Rb2PbBe2F8 (space group R-3m) | r2SCAN meta-GGA | E_f: -3.20 eV per atom
Ba2SrIn (space group I-4) | r2SCAN meta-GGA | E_f: -0.29 eV per atom